ωB97M-V/SMD//B3LYP-D4 predicts that the aqueous AlCl2(H2O)-NHAl(OH)2(H2O) + HF2⁻ reaction (Al–N cleavage, AlN cluster model) (3 further explicit waters, etchant at 1 mol/L, a path on which the metal first binds the new group) (remark: this method missed its lab check; the metal has fewer neighbors than in many solids, so may react far more easily than its film; the metal may hold too few waters; ωB97M-V's barriers on metals are below measured ones; forms with a further bridge, which can be much lower, were left out) has a gas-phase electronic part of the Gibbs energy barrier at 25 °C of 72.0 kJ/mol, a continuum solvation part of the Gibbs energy barrier at 25 °C of -28.7 kJ/mol, a zero-point part of the Gibbs energy barrier at 25 °C of -2.0 kJ/mol, a thermal enthalpy part of the Gibbs energy barrier at 25 °C of -0.9 kJ/mol and an entropic (-TΔS) part of the Gibbs energy barrier at 25 °C of 3.3 kJ/mol.
ωB97M-V/SMD//B3LYP-D4 predicts that the aqueous cleavage of the Si-O bond of Si(OH)3-OGe(OH)3 (a cluster model of SiGe's oxide) by HF2⁻ with NH4⁺ (3 further explicit waters, etchant at 1 mol/L, its parts already together, associative path) (remark: this method missed its lab check) has a gas-phase electronic part of the Gibbs energy barrier at 25 °C of 16.3 kJ/mol, a continuum solvation part of the Gibbs energy barrier at 25 °C of 21.8 kJ/mol, a zero-point part of the Gibbs energy barrier at 25 °C of 2.2 kJ/mol, a thermal enthalpy part of the Gibbs energy barrier at 25 °C of -1.3 kJ/mol and an entropic (-TΔS) part of the Gibbs energy barrier at 25 °C of 4.2 kJ/mol.
ωB97M-V/SMD//B3LYP-D4 gives the cleavage of the Si–H bond in the SiH(SiH3)2–H cluster model of silicon by F⁻ in aqueous solution (no further explicit waters, etchant at 1 mol/L, associative path) (remark: this method missed its lab check; rough, as its top isn't a saddle; with so few waters the barrier may be far off) a gas-phase electronic part of the Gibbs energy barrier at 25 °C of 205.6 kJ/mol, a continuum solvation part of the Gibbs energy barrier at 25 °C of -108.2 kJ/mol, a zero-point part of the Gibbs energy barrier at 25 °C of -8.3 kJ/mol, a thermal enthalpy part of the Gibbs energy barrier at 25 °C of 0.8 kJ/mol and an entropic (-TΔS) part of the Gibbs energy barrier at 25 °C of -1.0 kJ/mol.
ωB97M-V/SMD//B3LYP-D4 gives H2O2-mediated Ta–O bond scission in the Ta2O5 model cluster TaO(OH)2-OTaO(OH)2 in water without cleavage of the etchant's O–O bond (3 further explicit waters, etchant at 1 mol/L, a path on which the metal first binds the new group) (remark: this method missed its lab check; the metal has fewer neighbors than in many solids, so may react far more easily than its film; the metal may hold too few waters; ωB97M-V's barriers on metals are below measured ones; forms with a further bridge, which can be much lower, were left out) a gas-phase electronic part of the Gibbs energy barrier at 25 °C of 93.8 kJ/mol, a continuum solvation part of the Gibbs energy barrier at 25 °C of -13.2 kJ/mol, a zero-point part of the Gibbs energy barrier at 25 °C of -7.4 kJ/mol, a thermal enthalpy part of the Gibbs energy barrier at 25 °C of -2.2 kJ/mol and an entropic (-TΔS) part of the Gibbs energy barrier at 25 °C of 3.6 kJ/mol.